* rutile TiO2 (P42/mnm), Al on Ti's site next to interstitial H, charge -1, spin 1/2, about C1 symmetry, nucleus: Ti with 6 O at 1.87 to 2.05 Å, 2.89 Å from the atom with the most spin: hybrid DFT (HSE06) (remark: hardly checked against measurements for such a metal; much of the isotropic part may be the PAW potential's error; the orbital term is left out, and may be large) isotropic ⁴⁷Ti hyperfine coupling a 0.90 MHz